Calculated properties

r2SCAN predicts that PtAl₂ [Fm-3m] has a mean Bader charge of Pt of -3.83 e and a mean Bader charge of Al of 1.91 e.
r2SCAN gives a random hcp Ru0.833Pt0.167 alloy a mean Bader charge of Pt of -0.47 e and a mean Bader charge of Ru of 0.09 e.